First-principles data

GFN1-xTB (tight binding) run on trigonal CGe6Si (P3m1) finished: volume = 21.1 Å³ per atom